{"compound": "N dangling bond (back-bonded to two Si) near the SiO2/Si3N4 interface", "system": "6.0 Å into the a-Si3N4 from interface 2", "method": "HSE06 hybrid DFT", "remark": "one site in one model; this method missed its lab check", "trap energy ET − EV for the 0/-1 transition, with respect to the a-Si3N4 valence band [eV]": 1.36, "E_CBM(a-Si3N4) − ε(0/-1) [eV]": 3.08, "trap energy ET − EV for the 0/-1 transition, with respect to the a-SiO2 valence band [eV]": 3.70, "E_CBM(a-SiO2) − ε(0/-1) [eV]": 3.77}